First-principles data

HSE06 on r2SCAN geometries gives an O atom (bonded to 1 In, 1 Ga and 1 Zn; 2.90 Å from the defect) at an O vacancy holding one H (charge +1; as H on metal; the missing O was bonded to 2 In and 1 Ga; nearest metals Ga at 1.7 Å, In at 2.1 Å, Zn at 3.3 Å, In at 3.4 Å and In at 3.6 Å) in amorphous InGaZnO4 of low density (4.75 g/cm³) (remark: such values missed their lab check; a learned potential made the glass; includes a lasting rearrangement of the glass) an oxygen-17 quadrupolar coupling C_Q of 5.64 MHz.